Computed values

Compound & Symmetry & System & Theory & Result \\
\hline
RbLi₂F₃ & Immm, orthorhombic & (100)-oriented surface, 5.8 Å film & GGA-PBEsol & E$_{vac}$ − E$_{CBM}$ 1.03 eV \\
Tl₂PtCl₄Br₂ & I4/mmm, tetragonal & (101)-oriented surface, 5.7 Å film & HSE06 hybrid DFT & ionization potential 7.39 eV \\
In$_{2}$Al$_{4}$As$_{3}$Sb$_{3}$ & P3m1 & antimony-site tin ($\mathrm{Sn_{Sb}}$) (site 3 of 3), 1-in-12 replacement & GGA-PBEsol & substitution energy 0.48 eV \\
Mg$_{5}$Ni & P$\bar{6}$2m & magnesium-site tin ($\mathrm{Sn_{Mg}}$) (next to 10 Mg and 2 Ni), 1-in-30 replacement & r2SCAN+rVV10 & near-Fermi-level density of states (DOS, window half-width ≈ 0.4 eV) 0.388 states/eV per atom \\